DFT results

Q: What does the relaxation of a second structure type (r2SCAN+rVV10) give for CsScO2 [I-42d, no. 122]?
A: The DFT-calculated bandgap of the α-NaFeO2-type phase is 2.70 eV.